{"formula": "Sr3IrN3", "sg": "P63/m", "case": "(0001) surface, 10.5 Å film", "xc": "HSE", "density of states within about 0.2 eV of the Fermi level [states/eV per atom]": 0.662}
{"formula": "Ta5V5Si6", "sg": "Amm2", "case": "neutral Ta vacancy (next to 5 Si, 6 Ta and 4 V), 32-atom cell", "xc": "r²SCAN", "mean outward shift of the defect site's first shell of neighbours [Å]": -0.020, "largest shift of a host atom [Å]": 0.227}
{"formula": "ZrSn3S5BrTe2", "sg": "#8", "case": "far pair", "xc": "r²SCAN", "lattice constant a [Å]": 13.21, "lattice constant b [Å]": 7.946, "lattice constant c [Å]": 13.43, "shortest distance between the two Br atoms [Å]": 7.608}
{"formula": "Ga3AlBAs5(010) slab", "sg": "#8", "case": "3.9 Å film", "xc": "MACE-MPA-0 (machine-learned potential)", "surface energy [J/m²]": 0.48}
{"formula": "cadmium zinc sulfide (CdZn7S8)", "sg": "#6", "case": "Al incorporated on the Zn sublattice (site 4 of 7), 1 in 14", "xc": "HSE", "theoretical gap between filled and empty levels [eV]": 0.000}
{"formula": "ScZr3In3 intermetallic", "sg": "#176", "case": "(0001) surface plane, 4.9 Å film", "xc": "r²SCAN", "mean distance to the nearest neighbour [Å]": 3.046, "distance between the film's outermost nuclei [Å]": 2.692, "shortest distance between two atoms [Å]": 3.002}
{"formula": "PbSbO2I(100) slab", "sg": "#63", "case": "11.5 Å film", "xc": "HISS", "remark": "doubtful: it includes the strain energy of another functional's geometry", "surface energy [J/m²]": 0.37}
{"formula": "niobium molybdenum rhenium selenide (Nb2MoReSe8)", "sg": "#25", "case": "neutral Re antisite on the Nb site (site 2 of 2), 24-atom cell", "xc": "rVV10", "density of states within about 0.4 eV of the Fermi level [states/eV per atom]": 0.403}